Simulation summary

acac_ad + H2O_ad → Hacac_ad + OH_ad on the (111) surface of Mo, Hacac: acetylacetone (enol), acac: acetylacetonate by rev-vdW-DF2 (remark: this method missed its lab check) -> Ea relative to separately adsorbed reactants 0.15 eV
reaction of adsorbed Ru(CH2CHCHCH2) with adsorbed O to give adsorbed Ru and adsorbed CH2CHCHCH2O on the (10-11) surface of ruthenium by RPBE//rev-vdW-DF2 (remark: only an estimate, as no saddle converged) -> Ea relative to separately adsorbed reactants 2.14 eV